Computed values

cubic indium monophosphide (space group F-43m), Be hopping between interstitial positions, path: the lowest for long-range travel, charge +2 by DFT-r2SCAN -> migration barrier 1.06 eV
H3PO4-mediated Si–O bond scission in the SiO2 model cluster Si(OSiH3)(OH)2-OSiH3 in water, associative attack at 1 molar etchant, with 2 more water molecules included explicitly by ωB97M-V/SMD//B3LYP-D4 (remark: this method missed its lab check; the change with temperature is unreliable) -> Gibbs energy barrier at 80 °C (largest rise from the reactants or any minimum reached first) 79.3 kJ/mol, log10 of the Eyring rate per bond in s⁻¹ (80 °C, 1 mol/L of etchant) 1.1, Gibbs energy barrier at 160 °C (largest rise from the reactants or any minimum reached first) 96.5 kJ/mol, log10 of the Eyring rate per bond in s⁻¹ (160 °C, 1 mol/L of etchant) 1.3
amorphous indium gallium zinc oxide with an atomic ratio of In:Ga:Zn = 1:1:2, Zn atom (bonded to 4 O; 2.59 Å from the defect) at interstitial H (charge +1; as a hydroxyl; nearest metals Ga at 2.5 Å, Zn at 2.6 Å, Ga at 2.7 Å, In at 2.7 Å and In at 2.8 Å) by LAK on r2SCAN geometries (remark: such values missed their lab check; a learned potential made the glass; includes a lasting rearrangement of the glass) -> quadrupole coupling C_Q of ⁶⁷Zn -24.3 MHz
(CH3)2NNH2* → CH3N(CH2)NH2* + H* on Ru(0001) precovered with 1.3 dmbd nm⁻², 1.59 nm² cell, dmbd: 2,3-dimethylbutadiene by r2SCAN+rVV10//rev-vdW-DF2 (remark: the same calculation in rev-vdW-DF2 missed its lab check on clean surfaces' barriers) -> activation barrier from the adsorbed reactant 0.64 eV
CHCNH* → CHCN* + H*, Al/Cu-terminated η2-CuAl(001), axes b < c < a by rev-vdW-DF2 (remark: not checked against measurements) -> reaction energy (each species adsorbed separately) -0.38 eV
rupture of the Si–N linkage upon H2F3⁻ attack on Si(NHSiH3)2(NH2)–NH2 (a molecular model of silicon nitride) in aqueous media, associative attack at 1 molar etchant, with 3 more water molecules included explicitly by ωB97M-V/SMD//B3LYP-D4 (remark: this method missed its lab check; another path, with a much lower barrier, may be taken instead; a deeper minimum may come first, from which it would be higher; ωB97M-V's Si-N barriers are far below those from measured etch rates) -> Gibbs energy barrier at 25 °C (largest rise from the reactants or any minimum reached first) 22.3 kJ/mol, log10 of the Eyring rate per bond in s⁻¹ (25 °C, 1 mol/L of etchant) 8.9
niobium disilicide (space group P6222), hydrogen trapped by the silicon vacancy, 1 Si and 1 Nb around the H atom, energy to form the vacancy counted, H2 gas as the H source, removed Si placed in a pure Si reservoir by PBEsol on rescaled r2SCAN geometries (remark: not checked against measurements) -> solution energy (without zero-point energy) 2.52 eV, solution energy (with zero-point energy from r2SCAN) 2.57 eV
gas-phase dissociation ZrH(vinyl)3⁻ (rearranged) → ZrH(vinyl)2 + C2H3⁻ by ωB97M-V//ωB97X-D3(BJ) (remark: not checked against measurements) -> dissociation energy at 0 K 3.17 eV
corundum (aluminum(III) oxide), Ca atom occupying an Al lattice site neighboring a C atom occupying an O lattice site, most stable geometry for each charge state by DFT-r2SCAN (remark: the pair may not be bound; not checked against measurements) -> transition level above valence band (-1/-2) 3.95 eV, pressure coefficient of the transition level's height above the valence band (-1/-2) 17 meV/GPa, pressure coefficient of the transition level's depth below the conduction band (-1/-2) 33 meV/GPa
hafnon (hafnium(IV) silicate), N atom occupying an O lattice site, N↑ − N↓ equivalent to 0 μB at q = +1 and 1 μB at q = 0 by HISS (remark: one charge is never the lowest (negative U); the same atoms are lower as another defect; the spin is unsure; a lower electronic state was found; the carrier changes its orbital on the way; one vibration describes it poorly; such barriers missed their lab check, and real ones can be far lower) -> classical capture barrier from the configuration-coordinate curves (hole capture at charge 0) 0.20 eV
CuCl2(001), reaction Cu* + 2 Cl* + H2O(g) → Cu vacancy + CuCl(OH)(g) + HCl(g) at a top Cu atom (originally bonded to 4 Cl), 1.67 nm² cell by HSE06-D3(BJ)//r2SCAN+rVV10 (remark: r2SCAN+rVV10 missed its lab check on which materials etch; a lower magnetic state may exist; its electronic state is in doubt) -> overall reaction energy per atom removed 4.53 eV
wolfram (space group Pm-3n), Ir interstitial by optB86b-vdW on r2SCAN geometries (remark: not checked against measurements) -> solution energy (against bulk Ir) 6.67 eV
aqueous reaction of water with the SiGe model cluster Si(OH)2F-GeH3 that breaks the Si–Ge bond, microsolvated by 3 additional waters, in pure water, associative channel by ωB97M-V/SMD//B3LYP-D4 (remark: this method missed its lab check; ωB97M-V's barriers for Ge and SiGe are far above those from measured etch rates) -> gas-phase electronic part of the Gibbs energy barrier at 25 °C 73.9 kJ/mol, continuum solvation part of the Gibbs energy barrier at 25 °C -51.5 kJ/mol, zero-point part of the Gibbs energy barrier at 25 °C 2.6 kJ/mol, thermal enthalpy part of the Gibbs energy barrier at 25 °C -2.9 kJ/mol, entropic (-TΔS) part of the Gibbs energy barrier at 25 °C 48.8 kJ/mol
an O vacancy holding one H in amorphous In-Sn oxide (In:Sn = 5:1) by DFT-HSE06 (remark: a learned potential made the glass; not checked against measurements; in r2SCAN it would probably ionise first at some sites) -> standard deviation over sites of the lowest single-hop barrier (charge +1, from H on metal to a hydroxyl) 0.42 eV
Ge(001)-(2×1) with no spectator adsorbates around the reaction site, reaction F* + H* → HF(g) (recombinative desorption) at neighbouring atoms of two dimers in one row (Ge-F and Sn-H), in-plane supercell area 2.56 nm² by RPBE//r2SCAN+rVV10 (remark: r2SCAN+rVV10 missed its lab check on barriers) -> activation barrier 1.20 eV, reverse barrier (from the adsorbed products) 0.74 eV
borophosphosilicate glass (Si28B6P4O75, B:P:Si = 3:2:14), reaction B-O + CH3OH → B-OCH3 + H-O of one molecule with one B-O bond, one scissile bond (1.37 Å, chosen for a low TS), attacked B center bound to 3 O, leaving-group O to 1 B and 1 Si at 125° to the scissile bond by transition-state theory on r2SCAN+rVV10 (remark: not checked against measurements; the glass is a bond-switching model; no tunnelling or back reaction) -> log10 of the prefactor in s⁻¹ (including the zero-point term, 25 °C) 14.6, log10 of the rate constant in s⁻¹ (once the molecule is beside the bond, 400 °C) 4.8, log10 of the rate per bond in s⁻¹ (in equilibrium with the gas at 1 bar, 400 °C) 0.4, log10 of the prefactor in s⁻¹ (including the zero-point term, 400 °C) 13.5, log10 of the rate constant in s⁻¹ (once the molecule is beside the bond, 900 °C) 8.2, log10 of the rate per bond in s⁻¹ (in equilibrium with the gas at 1 bar, 900 °C) 2.2
amorphous In-Ga oxide (In:Ga = 1:2), O atom (bonded to 3 In; 3.40 Å from the defect) at an O vacancy (charge 0; the missing O was bonded to 1 In and 2 Ga; nearest metals Ga at 1.5 Å, In at 1.5 Å, Ga at 2.5 Å, Ga at 3.3 Å and In at 3.4 Å) by HSE06 on r2SCAN geometries (remark: such values missed their lab check; a learned potential made the glass) -> quadrupole coupling C_Q of ¹⁷O 5.00 MHz
clean Cu2O(111) surface, C atom (in C3H7Cl2Si; bonded to 2 H and 2 C) of reacted Si(nPr)Cl3 (split into C3H7Cl2Si (on Cu and O) and Cl (on Cu)), at a coverage of 0.81/nm² by r2SCAN on r2SCAN+rVV10 geometries (remark: another termination may be more stable; the surface is metastable, as it has a lower form; includes a rearrangement of the slab; other products may be lower) -> Bader charge of C (ground state) 0.07 e, Bader charge of C (with the core hole, counting its charge) -1.06 e, adsorbate's gain of Bader electrons with the core hole (which overstates the charge transfer) 0.15
beta-trisilicon tetranitride, Ag atom occupying a Si lattice site, charge +1, spin 2, about Cs symmetry, nucleus: Ag with 4 N at 2.02 to 2.05 Å, part of the defect, 2.03 Å from the atom with the most spin by DD-PBE0 on HSE06 geometries (remark: transition-metal guests' couplings missed their lab check; the ground state is unsure; the orbital term is left out, and may be large) -> axial ¹⁰⁷Ag hyperfine coupling b (A∥ = a + 2b) -1.72 MHz
polar orthorhombic (Pca21) ZrO2 with Gd on 12.5% of the cation sites and compensating vacancies on 3.12% of the O sites, clamped to the polar phase's (111) plane at +2% biaxial strain, in its own lowest orientation, one quasi-random Zr28Gd4O62 cell by DFT-PBEsol (remark: not checked against measurements; the best-oriented polar phase is strongly distorted) -> shortest edge of the pseudocubic cell 5.145 Å, middle edge of the pseudocubic cell 5.182 Å, longest edge of the pseudocubic cell 5.313 Å
zinc-blende gallium monophosphide, P vacancy neighboring a Zn atom occupying a Ga lattice site, charge +1, spin 1/2, about C3v symmetry, nucleus: Ga with 4 P at 2.36 to 2.39 Å, 3.7 Å from the atom with the most spin, mean of 3 alike by DD-PBE0 on HSE06 geometries (remark: this charge is never the stable one) -> net spin on the atom (in its Voronoi cell) 0.008 electrons
hydroxyl-covered monoclinic ZrO2(-111) with a bridging OH density of 4.5 × 10¹⁴ cm⁻², surface O atom (bonded to 3 Zr, and to Ti of the adsorbate; 0.7 Å below the adsorbate-free surface's top heavy atom) beside intact adsorbed TiCl4, at a coverage of 0.75/nm² by r2SCAN ΔSCF on r2SCAN+rVV10 geometries (remark: its lab check passed, but had no case like this; a bond of the surface opens) -> core-level O 1s binding energy (from the vacuum level of the adsorbate-free surface, calibrated to one measured line) 535.00 eV, core-level O 1s binding-energy shift (relative to the substrate's own line) 0.34 eV, initial-state part of the O 1s shift (relative to the substrate's own line) 0.54 eV, final-state (screening) part of the O 1s shift (relative to the substrate's own line) -0.20 eV
(0001)-oriented wurtzite AlN between shorted (110)-oriented tungsten electrodes, 8 cation planes thick, bcc W strained to fit the film, abrupt single-domain model, polarized from bottom to top, with one N vacancy in the outermost layer at the bottom interface, one per 42 Å², neutral cell, planes counted from the interface that the polarization points away from by r2SCAN+rVV10 (remark: not checked against measurements) -> out-of-plane polar cation-anion offset in cation plane 2 0.59 Å, out-of-plane polar cation-anion offset in cation plane 3 0.60 Å, out-of-plane polar cation-anion offset in cation plane 4 0.60 Å, out-of-plane polar cation-anion offset in cation plane 5 0.60 Å, out-of-plane polar cation-anion offset in cation plane 6 0.60 Å, out-of-plane polar cation-anion offset in cation plane 7 0.60 Å
SiO2 on 4H-SiC(0001) and (000-1), C atom (bonded to 4 Si at 1.86 to 1.93 Å; 2.1 Å from the defect's centre; 6.3 Å into the 4H-SiC from the interface at the Si face (0001) of 4H-SiC) at a Si vacancy (charge -2; 5.8 Å into the 4H-SiC from the interface at the Si face (0001) of 4H-SiC) in a stack by PBEsol ΔSCF on HSE06 geometries (remark: atoms' shifts narrowly missed their lab check; one small model of the interface) -> core-level C 1s binding-energy shift (relative to the mean line inside the 4H-SiC without the defect) -1.17 eV, initial-state part of the C 1s shift (relative to the mean line inside the 4H-SiC without the defect) -1.06 eV, final-state (screening) part of the C 1s shift (relative to the mean line inside the 4H-SiC without the defect) -0.11 eV
oxidation of the Al–P bond in the AlP cluster model Al(OH)2(H2O)-PH2 by Br2 in aqueous solution, stepwise oxidation mechanism, 3 additional explicit waters, etchant concentration 1 mol/L by LC-ωPBE-D3(BJ)/SMD//B3LYP-D4 (remark: this method missed its lab check; rough, as its top isn't a saddle; the metal has fewer neighbors than in many solids, so may react far more easily than its film; the metal may hold too few waters; ωB97M-V's barriers on metals are below measured ones) -> Gibbs energy barrier at 25 °C (largest rise from the reactants or any minimum reached first) 1.7 kJ/mol, log10 of the Eyring rate per bond in s⁻¹ (25 °C, 1 mol/L of etchant) 12.5
a regular Al-O bond near the interface of Al2O3 on cation-terminated In0.5Ga0.5As(001), 1.3 Å into the amorphous Al2O3 from interface 1, the upper cation-terminated (001) face of In0.5Ga0.5As against Al2O3, total charge 0, reaction: among the atoms of Al-O + HCl, a step that breaks In-Cl, O-Al, Al-O and O-H and forms As-In, O-H, Al-O and Al-Cl by r2SCAN+rVV10 (remark: one path at one site in one model; an end point may not be fully relaxed; the path dips below its end; not checked against measurements) -> energy of the final state relative to the neutral site alone and HCl in the gas 0.60 eV
homogeneous gas-phase silylation step NbCl5 + SiH2Cl2 → Nb(SiHCl2)Cl4 + HCl by ωB97X-D3(BJ) (remark: an atom bridges the metal and another atom in the product) -> Nb-Si distance (new bond in the first product) 2.55 Å, Nb-Si Mayer bond order (new bond in the first product) 0.91, Hirshfeld charge on the Nb in the first product 0.60 e
amorphous In-Ga mixed oxide with a molar In-to-Ga ratio of 1:5, H atom (neighbours Ga at 1.61 Å (which has 4 O); nearest O at 2.71 and 2.81 Å) at an O vacancy holding one H (charge 0; as H on metal; the missing O was bonded to 1 In and 2 Ga; nearest metals Ga at 1.9 Å, In at 2.2 Å, Ga at 2.3 Å, Ga at 3.1 Å and Ga at 3.5 Å) by LAK on r2SCAN geometries (remark: a learned potential made the glass; this form is never the stable one in HSE06) -> net s spin on the atom (in its PAW sphere) 0.001 electrons
Cl elimination from adsorbed SiCl4 to adsorbed SiCl3 on Si-terminated NiSi2(111) already carrying 5.2 Cl/nm², slab cell with a surface area of 1.15 nm² by rev-vdW-DF2 (remark: not checked against measurements) -> reaction energy (each species adsorbed separately) -0.22 eV
post-reaction complex of the gas-phase protolysis WH(O)2Cl + H2 → WH2(O)2 + HCl, spin singlet by ωB97X-D3(BJ) -> H-Cl distance (bond that the reaction forms) 1.29 Å, H-Cl Mayer bond order (bond that the reaction forms) 0.94
TaH4I···AlH2I product complex formed by gas-phase ligand exchange between TaH3I2 and AlH3, spin singlet by ωB97X-D3(BJ) -> Al-I distance (bond that the reaction forms) 2.54 Å, Al-I Mayer bond order (bond that the reaction forms) 0.88
Rh(CH2CHCH2)3 + CH3CH2OH → Rh(CH2CHCH2)2(CH3CH2O) + CH3CHCH2 (gas-phase protonolysis) by ωB97X-D3(BJ) -> reaction entropy at 298 K and 1 bar 17.3 J/(mol K), zero-point contribution to the reaction enthalpy -4.8 kJ/mol